Simulation summary

AlAs (F-43m) with Ge on 3.12% of the As sites (6.8×10²⁰ cm⁻³), periodic array of neutral dopants, at the undoped r2SCAN lattice, no spin-orbit coupling by LAK on r²SCAN geometries (remark: not checked against measurements) -> number of delocalised holes introduced per dopant 1
GaSb (F-43m) at a substitutional Be doping level of 2.7×10²⁰ cm⁻³ (Ga-site dopant fraction x = 1.56%), neutral dopant repeated periodically, cell clamped at the dopant-free r2SCAN+rVV10 lattice, SO coupling ignored by r2SCAN (remark: not checked against measurements) -> number of delocalised holes introduced per dopant 1
AlSb:Ge (F-43m, [Ge] = 1.1×10²¹ cm⁻³, 6.25% of the Sb sublattice), neutral dopant repeated periodically, cell clamped at the dopant-free r2SCAN+rVV10 lattice, SO coupling ignored by HSE06 on r²SCAN geometries (remark: not checked against measurements) -> number of delocalised holes introduced per dopant 1, theoretical band gap Eg of the undoped host 1.738 eV
AlP:Cd (F-43m, [Cd] = 1.5×10²¹ cm⁻³, 6.25% of the Al sublattice), periodic dopants in the neutral charge state, lattice vectors of the r2SCAN-relaxed undoped host, spin-orbit effects omitted by TASK on r²SCAN geometries (remark: not checked against measurements) -> number of delocalised holes introduced per dopant 1
germanium (space group Fd-3m) substitutionally doped with zinc to 6.8×10²⁰ atoms/cm³ (1.56 atomic percent), periodic neutral impurities, r2SCAN lattice of the undoped host, spin-orbit coupling neglected, conduction band minimum taken at the L point by LAK on r²SCAN geometries (remark: not checked against measurements) -> number of delocalised holes introduced per dopant 2
InP:Hg (F-43m, [Hg] = 1.2×10²¹ cm⁻³, 6.25% of the In sublattice), neutral dopant repeated periodically, cell clamped at the dopant-free r2SCAN+rVV10 lattice, SO coupling ignored by r2SCAN (remark: not checked against measurements) -> number of delocalised holes introduced per dopant 1
InAlP2 (P-4m2) with Be on 12.5% of the In sites (1.4×10²¹ cm⁻³), ordered alloy, periodic array of neutral dopants, at the undoped r2SCAN lattice, no spin-orbit coupling by TASK on r²SCAN geometries (remark: not checked against measurements) -> number of delocalised holes introduced per dopant 1
Si3Ge (P-4m2) doped with thallium to 3.8×10²⁰ cm⁻³ (3.12% of the germanium sites), ordered alloy, neutral dopants in a periodic supercell, undoped r2SCAN lattice parameters, without SOC by r2SCAN (remark: not checked against measurements) -> number of delocalised holes introduced per dopant 1
AlAs (F-43m) with Mg on 3.12% of the Al sites (6.8×10²⁰ cm⁻³), periodic array of neutral dopants, at the undoped r2SCAN lattice, no spin-orbit coupling by LAK on r²SCAN geometries (remark: not checked against measurements) -> number of delocalised holes introduced per dopant 1